DFT results

Task: estimate the harmonic transition-state theory on r2SCAN+rVV10//rev-vdW-DF2 result for cyclo[CCHCHCH(O)CHCH]_ads → cyclo[CCCHCH(O)CHCH]_ads + H_ads at the iridium (100) surface (remark: the same calculation in rev-vdW-DF2 missed its lab check on barriers).
Answer: log10 k_fwd (s⁻¹) at 200 °C 8.2, log10 k_fwd (s⁻¹) at 300 °C 9.1, log10 k_fwd (s⁻¹) at 400 °C 9.8 and common logarithm of the rate constant of the back reaction in s⁻¹ per site, at 300 °C and unit coverages 7.3

Task: estimate the harmonic transition-state theory on RPBE//rev-vdW-DF2 result for the reaction Ti(N(CH3)2)2Cl2* → Ti(N(CH3)2)Cl2* + N(CH3)2* on Al-terminated Al3Ti(110) precovered with 17.1 H per nm² (A = 1.4 nm²) (remark: the layer rearranges into a higher form than its reference, and a lower one may exist; the search may have missed a lower arrangement of the layer; may be too fast, as any rise to the separated fragments isn't counted; the reactant is unbound in this method, so this means little).
Answer: log10 k_fwd (s⁻¹) at 200 °C 8.2, log10 k_fwd (s⁻¹) at 300 °C 9.1 and log10 k_fwd (s⁻¹) at 400 °C 9.8

Q: What does harmonic transition-state theory on r2SCAN+rVV10//rev-vdW-DF2 give for the reaction SiH₃N(CH₃)₂* → SiH₂N(CH₃)₂* + H* on Si-terminated IrSi(011) (axes b < a < c) precovered with 7.6 Cl per nm² (A = 1.57 nm²) (remark: the same calculation in rev-vdW-DF2 missed its lab check on clean surfaces' barriers; it may split as it lands; the layer rearranges into a higher form than its reference, and a lower one may exist; may be too fast, as any rise to the separated fragments isn't counted)?
A: The log10 k_fwd (s⁻¹) at 200 °C is 5.3, the log10 k_fwd (s⁻¹) at 300 °C is 6.0 and the log10 k_fwd (s⁻¹) at 400 °C is 6.5.

Q: What does harmonic transition-state theory on RPBE//rev-vdW-DF2 give for cyclo[C(CH₃)(O)CHCCHCH]_ads → cyclo[C(CH₃)(O)CHCCCH]_ads + H_ads at the rhodium (100) surface?
A: The log10 k_fwd (s⁻¹) at 200 °C is 7.7, the log10 k_fwd (s⁻¹) at 300 °C is 8.7, the log10 k_fwd (s⁻¹) at 400 °C is 9.4 and the common logarithm of the rate constant of the back reaction in s⁻¹ per site, at 300 °C and unit coverages is 8.9.

Task: estimate the harmonic transition-state theory on RPBE//rev-vdW-DF2 result for the surface reaction ZrF₄* + SiI₃* → ZrF₃* + SiFI₃* on an Si-terminated (021) slab of ZrSi₂ (axes c < a < b) (remark: further bonds break past the saddle).
Answer: log10 of the forward rate constant in site⁻¹ s⁻¹ at 200 °C and unit coverages 4.4, log10 of the forward rate constant in site⁻¹ s⁻¹ at 300 °C and unit coverages 5.9, log10 of the forward rate constant in site⁻¹ s⁻¹ at 400 °C and unit coverages 7.0 and common logarithm of the rate constant of the back reaction in s⁻¹ per site, at 300 °C and unit coverages 7.7

Task: estimate the harmonic transition-state theory on optB88-vdW//rev-vdW-DF2 result for the reaction AlH3(N(CH3)3)* → AlH2(N(CH3)3)* + H* on Al-terminated θ-CuAl2(001) precovered with 6.2 I per nm² (A = 1.46 nm²) (remark: the same calculation in rev-vdW-DF2 missed its lab check on clean surfaces' barriers; the layer rearranges into a higher form than its reference, and a lower one may exist; may be too fast, as any rise to the separated fragments isn't counted).
Answer: log10 k_fwd (s⁻¹) at 200 °C 7.7, log10 k_fwd (s⁻¹) at 300 °C 8.6 and log10 k_fwd (s⁻¹) at 400 °C 9.3

Task: estimate the harmonic transition-state theory on optB88-vdW//rev-vdW-DF2 result for the reaction cyclo[C(CHCH2)CHCHCHCH]* → cyclo[C(CCH2)CHCHCHCH]* + H* on Ni-terminated δ-Ni2Si(100) (axes b < a < c) precovered with 15.3 Si per nm² (1.05 nm² cell) (remark: the same calculation in rev-vdW-DF2 missed its lab check on clean surfaces' barriers; the barrier may be too high, as the path starts above the reactants' lowest state).
Answer: log10 k_fwd (s⁻¹) at 200 °C -3.6, log10 k_fwd (s⁻¹) at 300 °C -0.6 and log10 k_fwd (s⁻¹) at 400 °C 1.4

Q: What does harmonic transition-state theory on RPBE//rev-vdW-DF2 give for the reaction Al(iPr-amd)(CH3)* → Al(iPr-amd)* + CH3* on Co(0001) (iPr-amd: N,N'-diisopropylacetamidinate)?
A: The log10 k_fwd (s⁻¹) at 200 °C is -8.2, the log10 k_fwd (s⁻¹) at 300 °C is -4.6, the log10 k_fwd (s⁻¹) at 400 °C is -2.1 and the common logarithm of the rate constant of the back reaction in s⁻¹ per site, at 300 °C and unit coverages is -12.0.

Q: What does harmonic transition-state theory on r2SCAN+rVV10//rev-vdW-DF2 give for cleavage of Co(CH₂CHCH₂)(CO)₃* into Co(CH₂CHCH)(CO)₃* + H* on a CoSi₂(111) slab terminated by Si and pre-covered by 6.1 CH₂CHCH₂ per nm² (A = 1.49 nm²) (remark: the same calculation in rev-vdW-DF2 missed its lab check on clean surfaces' barriers; the surface itself rearranges; may be too fast, as any rise to the separated fragments isn't counted)?
A: The log10 k_fwd (s⁻¹) at 200 °C is -11.2, the log10 k_fwd (s⁻¹) at 300 °C is -7.2, the log10 k_fwd (s⁻¹) at 400 °C is -4.4 and the log10 of the reactive sticking coefficient at 300 °C, neglecting site blocking by the layer is -18.8.

Task: estimate the harmonic transition-state theory on optB88-vdW//rev-vdW-DF2 result for cleavage of AlCl₃* into AlCl₂* + Cl* on a D0₂₃ ZrAl₃(110) slab terminated by Al (remark: the same calculation in rev-vdW-DF2 missed its lab check on barriers).
Answer: log10 k_fwd (s⁻¹) at 200 °C 11.1, log10 k_fwd (s⁻¹) at 300 °C 11.4, log10 k_fwd (s⁻¹) at 400 °C 11.6, common logarithm of the rate constant of the back reaction in s⁻¹ per site, at 300 °C and unit coverages 11.1 and log₁₀ of the surface reaction probability per collision from the gas phase at 300 °C 0.0

Task: estimate the harmonic transition-state theory on rev-vdW-DF2 result for HCOOH* → CHOH* + O* on Mo(110) precovered with 10.7 CO/nm² (A = 1.12 nm²) (remark: this method missed its lab check on clean surfaces' barriers).
Answer: log10 k_fwd (s⁻¹) at 200 °C 5.2, log10 k_fwd (s⁻¹) at 300 °C 6.5, log10 k_fwd (s⁻¹) at 400 °C 7.4 and common logarithm of the rate constant of the back reaction in s⁻¹ per site, at 300 °C and unit coverages 1.0

Task: estimate the harmonic transition-state theory on rev-vdW-DF2 result for the ligand-dissociation step Ni(cyclo[CCHCHCHCH])(NO)* ⟶ Ni(NO)* + cyclo[CCHCHCHCH]* at the Ni(111) surface (remark: this method missed its lab check on barriers; a ligand is bound by another atom than usual; an adsorbate's ring lies on the surface, and has nearly left its metal; close to its periodic image, so may depend on the cell's size).
Answer: log10 k_fwd (s⁻¹) at 200 °C -0.2, log10 k_fwd (s⁻¹) at 300 °C 2.1 and log10 k_fwd (s⁻¹) at 400 °C 3.7

Q: What does harmonic transition-state theory on r2SCAN+rVV10//rev-vdW-DF2 give for the splitting of surface-bound NH into adsorbed hydrogen and nitrogen atoms on Al/Ru-terminated RuAl(110) (remark: the same calculation in rev-vdW-DF2 missed its lab check on barriers; the slab's lower magnetic state isn't used)?
A: The log10 k_fwd (s⁻¹) at 200 °C is 1.0, the log10 k_fwd (s⁻¹) at 300 °C is 3.2, the log10 k_fwd (s⁻¹) at 400 °C is 4.7 and the common logarithm of the rate constant of the back reaction in s⁻¹ per site, at 300 °C and unit coverages is -0.1.

Q: What does harmonic transition-state theory on RPBE//rev-vdW-DF2 give for the reaction Hf(NH2)Cp2* + H* → Hf(NH2)(Cp)* + CpH* on Hf/N-terminated HfN(100) (remark: the saddle is only one stage's, and another may be higher; a lower path, on which other bonds change too, may exist; the barrier may be far too high, as the path may not begin at the reactant's lowest pose; DFT didn't follow the whole path)?
A: The log10 of the forward rate constant in site⁻¹ s⁻¹ at 200 °C and unit coverages is -9.8, the log10 of the forward rate constant in site⁻¹ s⁻¹ at 300 °C and unit coverages is -6.0, the log10 of the forward rate constant in site⁻¹ s⁻¹ at 400 °C and unit coverages is -3.2 and the common logarithm of the rate constant of the back reaction in s⁻¹ per site, at 300 °C and unit coverages is -4.7.

Q: What does harmonic transition-state theory on rev-vdW-DF2 give for surface decomposition of CH₃CH₂C* to CH₃CHC* + H* on the Si termination of Mo₅Si₃(110) (remark: this method missed its lab check on barriers)?
A: The log10 k_fwd (s⁻¹) at 200 °C is 8.3, the log10 k_fwd (s⁻¹) at 300 °C is 9.1, the log10 k_fwd (s⁻¹) at 400 °C is 9.6 and the common logarithm of the rate constant of the back reaction in s⁻¹ per site, at 300 °C and unit coverages is 8.1.

Task: estimate the harmonic transition-state theory on RPBE//rev-vdW-DF2 result for the elementary step *CH₂NH → *CH₂N + *H over Sc/Si-terminated ScSi(010) (lattice parameters ordered c < a < b).
Answer: log10 k_fwd (s⁻¹) at 200 °C 2.3, log10 k_fwd (s⁻¹) at 300 °C 4.2, log10 k_fwd (s⁻¹) at 400 °C 5.6, common logarithm of the rate constant of the back reaction in s⁻¹ per site, at 300 °C and unit coverages 1.6 and log₁₀ of the surface reaction probability per collision from the gas phase at 300 °C -2.6